Computed values

| Formula | Space group | Theory | Remark | Mean electron effective mass [m_e] |
|---|---|---|---|---|
| CsSnTe3 | P-1 | DFT (r2SCAN) | - | 0.72 |
| RbSrCO3F | P-6m2 | DFT-PBEsol | - | 0.56 |
| Zr3GeO8 | Pmmm | r2SCAN+D3(BJ) | - | 0.39 |
| HfZrRh2As2 | R3m | DFT-PBEsol | doubtful: two programs disagree under PBEsol | 0.44 |